First-principles data

monoclinic Ge$_{4}$SiSn$_{3}$ in Cm by r²SCAN+SOC → theoretical band gap 0.00 eV
tetragonal Ba$_{2}$I$_{2}$MgSe$_{2}$ in I4/mmm by DFT (LDA) → theoretical band gap 1.68 eV